Ca2 N4 Sr1 W1 (Pbca) / DFT (r2SCAN) / Λ50 at room temperature (phonon BTE, r2SCAN) 38.1 nm / Γ_4ph/Γ_total of heat-carrying phonons at room temperature (r2SCAN, BTE) 8.1 %
Cu3 Sb1 Te4 (I-42m) / DFT (r2SCAN) / Λ50 at room temperature (phonon BTE, r2SCAN) 72.6 nm / Γ_4ph/Γ_total of heat-carrying phonons at room temperature (r2SCAN, BTE) 15.4 %
As1 B1 Ba3 O3 (P63/mmc) / DFT (r2SCAN) / Λ50 at room temperature (phonon BTE, r2SCAN) 20.5 nm / κL (avg., isotopically pure, 300 K, r2SCAN-BTE) 1.69 W/mK / Γ_4ph/Γ_total of heat-carrying phonons at room temperature (r2SCAN, BTE) 10.8 %
SrZn2(AsO4)2 (P21/c) / DFT (r2SCAN) / Λ50 at room temperature (phonon BTE, r2SCAN) 18.8 nm / Γ_4ph/Γ_total of heat-carrying phonons at room temperature (r2SCAN, BTE) 25.9 %
As1 Tl1 (F-43m) / DFT (r2SCAN) / Λ50 at room temperature (phonon BTE, r2SCAN) 306.5 nm / Γ_4ph/Γ_total of heat-carrying phonons at room temperature (r2SCAN, BTE) 54.0 %
SrZrP2 (R-3m) / DFT (r2SCAN) / Λ50 at room temperature (phonon BTE, r2SCAN) 28.3 nm / Γ_4ph/Γ_total of heat-carrying phonons at room temperature (r2SCAN, BTE) 6.1 % / increase in κL from natural abundance to isotopically pure at room temperature in r2SCAN 2.4 %
Mo1 N2 Pr1 (Pnma) / DFT (r2SCAN) / Λ50 at room temperature (phonon BTE, r2SCAN) 28.2 nm / Γ_4ph/Γ_total of heat-carrying phonons at room temperature (r2SCAN, BTE) 5.3 %
O10 Sr4 Zr3 (Pbca) / DFT (r2SCAN) / Λ50 at room temperature (phonon BTE, r2SCAN) 19.8 nm / Γ_4ph/Γ_total of heat-carrying phonons at room temperature (r2SCAN, BTE) 9.0 %
BaNb4O5F (P4/mmm) / DFT (r2SCAN) / Λ50 at room temperature (phonon BTE, r2SCAN) 15.6 nm / Γ_4ph/Γ_total of heat-carrying phonons at room temperature (r2SCAN, BTE) 13.6 %
Cl6 Mn1 Rb2 (Fm-3m) / DFT (r2SCAN) / Λ50 at room temperature (phonon BTE, r2SCAN) 9.1 nm / Γ_4ph/Γ_total of heat-carrying phonons at room temperature (r2SCAN, BTE) 34.2 %
H1 Sc1 Sn1 (P-6m2) / DFT (r2SCAN) / Λ50 at room temperature (phonon BTE, r2SCAN) 22.8 nm / Γ_4ph/Γ_total of heat-carrying phonons at room temperature (r2SCAN, BTE) 17.4 %
Hf1 Mg1 N2 (I41/amd) / r2SCAN+rVV10 / Λ50 at room temperature (phonon BTE, r2SCAN) 275.5 nm / κL (avg., isotopically pure, 300 K, r2SCAN-BTE) 17.38 W/mK / Γ_4ph/Γ_total of heat-carrying phonons at room temperature (r2SCAN, BTE) 10.0 %
Mg1 S3 Zn2 (Imm2) / r2SCAN+rVV10 / Λ50 at room temperature (phonon BTE, r2SCAN) 230.8 nm / κL (avg., isotopically pure, 300 K, r2SCAN-BTE) 18.03 W/mK / Γ_4ph/Γ_total of heat-carrying phonons at room temperature (r2SCAN, BTE) 10.3 %
Cu1 F6 V1 (P-1) / DFT (r2SCAN) / Λ50 at room temperature (phonon BTE, r2SCAN) 11.7 nm / Γ_4ph/Γ_total of heat-carrying phonons at room temperature (r2SCAN, BTE) 16.7 %
As1 Bi1 Ga2 (I-42d) / r2SCAN+rVV10 / Λ50 at room temperature (phonon BTE, r2SCAN) 309.2 nm / Γ_4ph/Γ_total of heat-carrying phonons at room temperature (r2SCAN, BTE) 10.2 %
In2 Te6 Zr3 (C2/m) / DFT (r2SCAN) / Λ50 at room temperature (phonon BTE, r2SCAN) 6.2 nm / Γ_4ph/Γ_total of heat-carrying phonons at room temperature (r2SCAN, BTE) 15.1 %
Ba1 Cu1 La1 O5 Sm1 (Cmmm) / r2SCAN+rVV10 / Λ50 at room temperature (phonon BTE, r2SCAN) 18.1 nm / Γ_4ph/Γ_total of heat-carrying phonons at room temperature (r2SCAN, BTE) 7.8 %
CsEr6CI12 (R-3) / DFT (r2SCAN) / Λ50 at room temperature (phonon BTE, r2SCAN) 19.1 nm / Γ_4ph/Γ_total of heat-carrying phonons at room temperature (r2SCAN, BTE) 15.0 %
Ba2In2Se5 (Pbca) / r2SCAN+rVV10 / Λ50 at room temperature (phonon BTE, r2SCAN) 30.2 nm / Γ_4ph/Γ_total of heat-carrying phonons at room temperature (r2SCAN, BTE) 6.0 %
Ga1 Ge2 Sb1 (I-42d) / r2SCAN+rVV10 / Λ50 at room temperature (phonon BTE, r2SCAN) 230.8 nm / Γ_4ph/Γ_total of heat-carrying phonons at room temperature (r2SCAN, BTE) 9.4 %
Cu4 Mn1 Se4 (I-42m) / DFT (r2SCAN) / Λ50 at room temperature (phonon BTE, r2SCAN) 94.0 nm / Γ_4ph/Γ_total of heat-carrying phonons at room temperature (r2SCAN, BTE) 12.8 %
B4 Cr1 Sm1 (Pbam) / DFT (r2SCAN) / Λ50 at room temperature (phonon BTE, r2SCAN) 375.5 nm / Γ_4ph/Γ_total of heat-carrying phonons at room temperature (r2SCAN, BTE) 1.0 %
gadolinium oxytelluride (I4/mmm) / DFT (r2SCAN) / Λ50 at room temperature (phonon BTE, r2SCAN) 6.5 nm / Γ_4ph/Γ_total of heat-carrying phonons at room temperature (r2SCAN, BTE) 9.2 %
ordered Ga0.5Al0.5O (R-3m) / DFT (r2SCAN) / Λ50 at room temperature (phonon BTE, r2SCAN) 40.1 nm / Γ_4ph/Γ_total of heat-carrying phonons at room temperature (r2SCAN, BTE) 14.5 %
Ge1 H1 Pr1 (Cmcm) / DFT (r2SCAN) / Λ50 at room temperature (phonon BTE, r2SCAN) 35.2 nm / Γ_4ph/Γ_total of heat-carrying phonons at room temperature (r2SCAN, BTE) 8.5 %
F5 O1 V2 (P1) / DFT (r2SCAN) / Λ50 at room temperature (phonon BTE, r2SCAN) 13.3 nm / Γ_4ph/Γ_total of heat-carrying phonons at room temperature (r2SCAN, BTE) 9.4 %
lutetium tellurate (P42/mnm) / DFT (r2SCAN) / Λ50 at room temperature (phonon BTE, r2SCAN) 75.1 nm / κL (avg., isotopically pure, 300 K, r2SCAN-BTE) 14.19 W/mK / Γ_4ph/Γ_total of heat-carrying phonons at room temperature (r2SCAN, BTE) 5.0 %
Al3 N5 Ra3 (C2/c) / DFT (r2SCAN) / Λ50 at room temperature (phonon BTE, r2SCAN) 4.4 nm / Γ_4ph/Γ_total of heat-carrying phonons at room temperature (r2SCAN, BTE) 9.4 %
α-distrontium divanadate / DFT (r2SCAN) / Λ50 at room temperature (phonon BTE, r2SCAN) 5.4 nm / Γ_4ph/Γ_total of heat-carrying phonons at room temperature (r2SCAN, BTE) 14.5 %
As1 Cu1 Ge1 Te1 (R3m) / DFT (r2SCAN) / Λ50 at room temperature (phonon BTE, r2SCAN) 65.5 nm / Γ_4ph/Γ_total of heat-carrying phonons at room temperature (r2SCAN, BTE) 11.7 %
stannite Cu2HgGeTe4 (I-42m) / r2SCAN+rVV10 / Λ50 at room temperature (phonon BTE, r2SCAN) 80.8 nm / Γ_4ph/Γ_total of heat-carrying phonons at room temperature (r2SCAN, BTE) 22.9 %
carbon (Immm) / r2SCAN+rVV10 / Λ50 at room temperature (phonon BTE, r2SCAN) 558.8 nm / κL (avg., isotopically pure, 300 K, r2SCAN-BTE) 89.10 W/mK / Γ_4ph/Γ_total of heat-carrying phonons at room temperature (r2SCAN, BTE) 0.8 %